Rh(C₂H₄)₂(acac) on Rh(100), acac: acetylacetonate; rev-vdW-DF2; minimum Rh-Rh bond length between adsorbate and surface 2.85 Å; shortest C-Rh distance (adsorbate C, surface Rh) 2.14 Å; shortest H-Rh distance (adsorbate H, surface Rh) 1.83 Å; shortest O-Rh distance (adsorbate O, surface Rh) 2.04 Å; longest intra-adsorbate Rh-C bond length 2.19 Å; maximum C–C bond distance in the adsorbate 1.51 Å